- RhFe2 (Fd-3m): GGA-PBEsol cell volume per atom 12 Å³/atom
- Tl2Li3Br5 (C2/m): optB88-vdW cell volume per atom 28 Å³/atom